Within PBEsol+D3, a (001) film of CsAgCl2 (about 11 Å thick, with Na for the outermost Ag) is found to have a theoretical band gap of 3.39 eV.
Within DFT (LDA), the (110) surface of Mg4ZrAg5 (space group P4/mmm) (6.8 Å film) is found to have a work function Φ of 4.12 eV.
Gold replacing zinc (site 1 of 3) in SrZn11 (space group I41/amd) (substitution level 1/22) was studied in DFT-PBEsol, where its substitution energy E_sub equals -0.65 eV.
Au substituting for Cu in Co7Cu (space group Fm-3m) (1 in 4) was studied in DFT-r2SCAN, where its electronic density of states near the Fermi level (within about 0.4 eV) equals 0.910 states/eV per atom, its spin polarisation near the Fermi level equals -71.31 %, its M_tot per cell equals 51.56 μB and its largest on-site spin moment equals 1.942 μB.
Within r2SCAN+D3(BJ)-ATM, a nanosheet of MgMoO4 (space group C2/c) (N = 2 layers) is found to have a cleavage energy of 0.35 J/m².
Within r2SCAN+rVV10, a nanosheet of MoTlOI4 (space group C2) (1L) (remark: not the ground state) is found to have an electron affinity (EA) of 5.17 eV.
Within DFT-PBEsol, Hf substituting for Sc in Y5Sc4In4 (space group P-1) (1 in 8) is found to have a substitution energy E_sub of 0.44 eV.
Within DFT-PBEsol, a neutral In-on-Bi antisite in InBiO4 (space group P2/c) (24-atom cell) is found to have a M_tot per cell of 2 μB and a largest on-site spin moment of 0.461 μB.